Calculated properties

CaF4Mg [No. 88] was studied in HSE06, where its computed minimum direct band gap equals 9.371 eV. Within HSE12, half-Heusler BiErPt is found to have a magnetic moment of 1.00 μB/atom. Within PET-OMAD-S (machine-learned potential), Nowotny–Juza CdLiP (remark: without LO-TO splitting) is found to have a highest Γ-point phonon frequency of 289 cm^-1. Within r2SCAN+D3(BJ), S3SbZn [No. 12] is found to have a CBM effective mass of 0.61 mₑ. AsTa3 [No. 223] was studied in r2SCAN (remark: doubtful; without LO-TO splitting), where its highest Γ-point phonon frequency equals 236 cm^-1. Ag2Ga2LaSr [No. 164] (uniaxial [11-20] strain of +1.2%) was studied in HSE06, where its volume per atom equals 25.5 Å³ per atom. M-type LuTaO4 [C2/c] (-1% uniaxial strain along [001]) was studied in HISS, where its computed energy band gap equals 6.56 eV. CoSi2Al6 [P-62m] was studied in PBEsol, where its elastic modulus C33 equals 186.9 GPa, its elastic modulus C44 equals 65.73 GPa, its Hill-averaged Poisson ratio equals 0.222, its speed of sound (longitudinal, polycrystalline) equals 7.716 km s⁻¹, its transverse wave speed c_T in a polycrystalline solid equals 4.611 km s⁻¹ and its Debye characteristic temperature from elastic data equals 614.6 K. NaCl-type gallium phosphide was studied in PBEsol, where its density of electronic states g(E) within roughly 0.4 eV on either side of the Fermi level equals 0.466 states/eV per atom and its maximum phonon frequency at Γ (simulation cell) equals 273.6 cm^-1. AlCaGa3 [No. 107] was studied in OFR2, where its volume per atom equals 19.8 Å³ per atom. La3As2S [P-3m1] was studied in r2SCAN, where its ρ(300 K) equals 25.0 uOhm cm. Within PBEsol, ordered Cd0.2Hg0.8Te [No. 44] is found to have a volume per atom of 34.4 Å³ per atom.